Computed values

rhombohedral Ca3Pd7Ag2 [R-3m, rhombohedral] | r2SCAN | colour CIELAB (L*): 82 | colour CIELAB (a*): 1 | colour CIELAB (b*): 8 | colour CIELAB (C*): 8
orthorhombic AgF2 [Cmce, orthorhombic] | r²SCAN+rVV10 | elastic constant (C44): 24.1 GPa | elastic constant (C55): 47.4 GPa | elastic constant (C66): 8.1 GPa